Within r2SCAN+U, LiFe(AsO4)(OH) (space group P-1) is found to have a nearest neighbours (H–O) of 0.98 Å, a nearest neighbours (As–O) of 1.68 Å, a nearest neighbours (Fe–O) of 1.94 Å and a nearest neighbours (Li–O) of 2.00 Å. Within r2SCAN, NaCa3RuO6 (space group R-3c) is found to have a nearest neighbours (Ru–O) of 1.96 Å, a nearest neighbours (Na–O) of 2.32 Å and a nearest neighbours (Ca–O) of 2.38 Å.